Calculated properties

the reaction cyclo[C(CC)CCC(CH3)(O)CHCH]* → CH3C(O)CHCHC(CC)CC* on Ru(10-11) by optB88-vdW//rev-vdW-DF2 (remark: not checked against measurements) -> ΔrE for separately adsorbed species -0.19 eV
reaction Mo((CH3)3CN)(N(CH3)2)* → Mo((CH3)3CN)* + N(CH3)2* on Mo(111) by optB88-vdW//rev-vdW-DF2 (remark: this method puts whole depositions too far uphill) -> ΔrE for separately adsorbed species 0.45 eV
a-SiO2 with a surface OH coverage of 4.1 per nm², reaction O-H* + HfI4 → O-HfI3* + HI at a full inhibitor layer of butylphosphonic acid (bound by BuPO3H2 + OH* → PC4H10O3* + H2O; 3.4 per nm²), less one molecule per cell,, cell footprint 1.45 nm² by optB88-vdW//r2SCAN+rVV10 (remark: not checked against measurements; one patch of a glass that a learned potential made; the separated products may be too high; the slab has a lower form) -> reaction energy including product desorption, relative to the separated reactants -0.85 eV